Calculated properties

According to LDA, orthorhombic Nb₂NiSi₂ (Immm) has a formation energy per atom of -0.78 eV atom⁻¹.